{"formula": "amorphous InGaZnO4 with a low mass density of 4.75 g cm⁻³", "case": "O atom (bonded to 1 In, 1 Ga and 1 Zn; 2.50 Å from the defect) at an O vacancy (charge 0; the missing O was bonded to 2 In and 1 Ga; nearest metals Ga at 1.9 Å, In at 1.9 Å, In at 2.4 Å, Zn at 3.3 Å and Zn at 3.4 Å)", "xc": "r²SCAN", "remark": "such values missed their lab check; a learned potential made the glass; the structure isn't a minimum in HSE06", "C_Q (e²qQ/h) of ¹⁷O [MHz]": 4.89, "η_Q": 0.59}
{"formula": "Ru in place of one Pt atom 1.0 Å below the Si-terminated PtSi(011) surface", "case": "axes b < a < c", "xc": "BEEF-vdW on rescaled rev-vdW-DF2 geometries", "remark": "the same calculation in rev-vdW-DF2 missed its lab check on pure metals", "Ru_Pt defect formation energy with chemical potentials from solid Ru and solid Pt [eV]": 0.19, "ΔE_seg (this site minus the equivalent site at 4.0 Å depth) [eV]": 0.44}